Computed values

Formula & Case & Theory & Remark & a_iso(⁶⁷Zn) [MHz] & b(⁶⁷Zn) (hyperfine convention A∥ = a + 2b) [MHz] \\
\hline
zincite (zinc(II) oxide) & Ag–N defect pair (Ag_Zn–N_O), charge 0, spin 1, about C1 symmetry, nucleus: Zn with 3 O at 1.95 Å and 1 N at 2.08 Å, 2.08 Å from the atom with the most spin & r2SCAN on HSE06 geometries & the ground state is unsure; the isotropic part lacks core polarization & -9.57 & 3.96 \\